{"compound": "GaAs", "system": "pair made of nitrogen replacing arsenic and a gallium vacancy, in its lowest form at each charge", "method": "r2SCAN", "lowest principal value of the elastic dipole (positive if it expands the crystal) (charge -3, Fermi level at the valence band top) [eV]": -16.8, "middle principal value of the elastic dipole (positive if it expands the crystal) (charge -3, Fermi level at the valence band top) [eV]": -16.8, "highest principal value of the elastic dipole (positive if it expands the crystal) (charge -3, Fermi level at the valence band top) [eV]": -9.3}
{"compound": "monoclinic HfO2", "space_group": "P21/c", "system": "pair made of carbon replacing oxygen and indium replacing hafnium, in its lowest form at each charge", "method": "HSE06", "remark": "the pair may not be bound; not checked against measurements", "lowest principal value of the elastic dipole (positive if it expands the crystal) (charge -3, Fermi level at the valence band top) [eV]": 12.2, "middle principal value of the elastic dipole (positive if it expands the crystal) (charge -3, Fermi level at the valence band top) [eV]": 13.6, "highest principal value of the elastic dipole (positive if it expands the crystal) (charge -3, Fermi level at the valence band top) [eV]": 28.0}
{"compound": "4H-SiC", "space_group": "P63mc", "system": "Al on Si's site next to vanadium (V, which isn't a vacancy) on Si's site, in its lowest form at each charge", "method": "r2SCAN", "remark": "not checked against measurements", "lowest principal value of the elastic dipole (positive if it expands the crystal) (charge -1, Fermi level at the valence band top) [eV]": 8.7, "middle principal value of the elastic dipole (positive if it expands the crystal) (charge -1, Fermi level at the valence band top) [eV]": 9.9, "highest principal value of the elastic dipole (positive if it expands the crystal) (charge -1, Fermi level at the valence band top) [eV]": 13.0}
{"compound": "HfSiO4", "space_group": "I41/amd", "system": "pair made of boron replacing silicon and titanium replacing hafnium, in its lowest form at each charge", "method": "r2SCAN", "remark": "the pair may not be bound; the supercell may bias an open shell's anisotropy; not checked against measurements", "lowest principal value of the elastic dipole (positive if it expands the crystal) (charge -3, Fermi level at the valence band top) [eV]": -0.1, "middle principal value of the elastic dipole (positive if it expands the crystal) (charge -3, Fermi level at the valence band top) [eV]": 0.8, "highest principal value of the elastic dipole (positive if it expands the crystal) (charge -3, Fermi level at the valence band top) [eV]": 5.6}